Calculated properties

hexagonal B$_{2}$Hf$_{2}$Li$_{3}$Mg$_{2}$ in No. 187 by r2SCAN => energy of formation -0.34 eV per atom
tetragonal Ac$_{3}$Bi$_{2}$Sb in No. 129 by r2SCAN => energy of formation -1.37 eV per atom
monoclinic Co$_{2}$Na$_{7}$O$_{6}$Rb in No. 12 by PBE => energy of formation -1.19 eV per atom
orthorhombic AsKLi$_{2}$ in No. 59 by r2SCAN => energy of formation -0.72 eV per atom
monoclinic B$_{4}$O$_{7}$Sr in No. 5 by PBE => energy of formation -2.59 eV per atom [lab value: B4O7Sr (orthorhombic, Pmn21): formation enthalpy -3332.6 kJ/mol (298 K)]
tetragonal CoF$_{2}$ in No. 136 by r2SCAN+U => energy of formation -2.36 eV per atom [lab value: formation enthalpy -692 kJ/mol (single crystal, 298 K)]
rock-salt SZr in No. 225 by PBE => energy of formation -1.39 eV per atom
orthorhombic AsMn$_{4}$RbSe$_{3}$ in No. 38 by r2SCAN => energy of formation -0.92 eV per atom
Mo3Re3Si2 in R32 by r2SCAN => energy of formation -0.11 eV per atom
monoclinic KMg$_{2}$N$_{2}$ in No. 12 by r2SCAN => energy of formation -0.32 eV per atom
orthorhombic FeO$_{3}$Y in No. 62 by r2SCAN+rVV10 => energy of formation -2.87 eV per atom
rhombohedral N$_{3}$NaW$_{2}$ in No. 160 by r2SCAN => energy of formation -0.65 eV per atom
NaYHg4O4 in C2/m by r2SCAN => energy of formation -1.40 eV per atom
MoCoB3 in Cmcm by r2SCAN => energy of formation -0.31 eV per atom
cubic BF$_{4}$Na in No. 216 by PBE => energy of formation -2.78 eV per atom [lab value: BF4Na (Cmcm): formation enthalpy -1843.5 kJ/mol (298 K)]
rhombohedral Bi in R-3m by PBE => energy of formation 0.00 eV per atom
Lu2Se3 in Pbcn by r2SCAN+rVV10 => energy of formation -2.03 eV per atom
As2O3 in Fd-3m by PBE => energy of formation -1.19 eV per atom [lab value: As2O3 (monoclinic (claudetite), P21/c): formation enthalpy -654.8 kJ/mol (298 K)]
orthorhombic C$_{2}$CrO$_{7}$Rb$_{3}$ in No. 65 by r2SCAN+U => energy of formation -1.93 eV per atom
Na5NiS4 in I-42m by BEEF-vdW => energy of formation -0.70 eV per atom
monoclinic KPb$_{2}$S$_{3}$Tl in No. 6 by r2SCAN => energy of formation -0.75 eV per atom
hexagonal PtSiTh in No. 194 by r2SCAN => energy of formation -1.25 eV per atom
tetragonal MgMo$_{2}$O$_{7}$ in No. 84 by r2SCAN => energy of formation -2.20 eV per atom
cubic PbTh in No. 198 by PBE => energy of formation -0.17 eV per atom